1. trigonal Pt3TeS3Se2 in P3m1: LDA N(E) within ~0.4 eV of EF 0.246 states/eV per atom
2. alpha-TiAu, indium-on-titanium substitution, 1 in every 16 substituted: r2SCAN+rVV10 N(E) within ~0.4 eV of EF 0.577 states/eV per atom
3. tetragonal Mg2LaZn4 in I4/mmm, neutral magnesium vacancy, supercell of 28 atoms: HSE06 N(E) within ~0.4 eV of EF 0.367 states/eV per atom
4. B2 PdAl in Pm-3m: optPBE-vdW (remark: doubtful) N(E) within ~0.4 eV of EF 0.342 states/eV per atom
5. monoclinic CuGe2As3 in Cm, sulfur-on-arsenic substitution (next to 2 Cu and 2 Ge), 1 in every 15 substituted: LDA N(E) within ~0.4 eV of EF 0.181 states/eV per atom
6. orthorhombic MoPd2Ge3 in Pmc21, neutral molybdenum-on-palladium antisite (5-fold site), supercell of 24 atoms: r2SCAN+SOC N(E) within ~0.4 eV of EF 0.395 states/eV per atom
7. tetragonal TiCoPtAl in I-4m2, neutral titanium-on-aluminum antisite, supercell of 32 atoms: PBEsol N(E) within ~0.4 eV of EF 0.639 states/eV per atom, spin polarisation near the Fermi level 0.98 %, total spin moment per cell 0.564 Bohr magnetons, highest spin moment of any atom 0.263 Bohr magnetons
8. trigonal BaCaCu2Si2 in P-3m1, neutral calcium interstitial, supercell of 24 atoms: optB86b-vdW N(E) within ~0.4 eV of EF 0.521 states/eV per atom